r²SCAN shifted to the HSE06 gap run on monoclinic PaO(AsO4) in C2/c, no. 15 finished: refractive index at long wavelengths = 1.79, electronic permittivity = 3.19, refractive index at 589 nm = 1.81, birefringence at long wavelengths = 0.105, birefringence at 589 nm = 0.113, Abbe number = 40
r²SCAN shifted to the HSE06 gap run on orthorhombic PaU2O8 in Pmma, no. 51 finished: refractive index at long wavelengths = 2.14, electronic permittivity = 4.58, refractive index at 589 nm = 2.23, birefringence at long wavelengths = 0.176, birefringence at 589 nm = 0.190, onset of direct absorption at 1 per μm = 2.57 eV